Simulation summary

monoclinic Sc$_4$ZrS (scandium zirconium sulfide) (space group C2/c)
functional: SCAN
DOS within ~0.4 eV of E$_F$: 0.967 states/eV per atom

BaAl2In2O7 (space group P63/m), at 4.5 GPa
functional: HSEsol
computed bandgap energy: 4.97 eV

tetragonal HgSnSe (mercury tin selenide) (space group P4/nmm)
functional: DFT (PBEsol)
crystal density: 8.478 g cm⁻³
average nearest-neighbor distance ⟨d$_{NN}$⟩: 2.888 Å
lattice parameter a: 4.189 Å
c lattice constant: 8.891 Å
mean Sn-site bond distance (CN = 6): 2.955 Å

triclinic C$_8$H$_{10}$FNO (space group P$\bar{1}$)
functional: evGW@r²SCAN
computed direct gap E$_g$,dir: 6.452 eV

CsReF6 (space group R-3m)
functional: DFT (PBEsol)
maximum site-projected spin moment: 0.899 Bohr magnetons

cubic BaPbSnBiO$_6$ (space group F$\bar{4}$3m)
functional: DFT (PBEsol)
mean atomic volume: 15.1 Å³ per atom

monoclinic Ti$_2$S$_2$SeTe (space group Cm), under an applied pressure of 1 GPa
functional: r²SCAN+D3(BJ)
computed bandgap energy: 0.00 eV

trigonal Hf$_3$SnS$_5$Se$_3$ (space group P3m1)
functional: r2SCAN meta-GGA
hole effective mass (harmonic mean over directions): 0.586 m0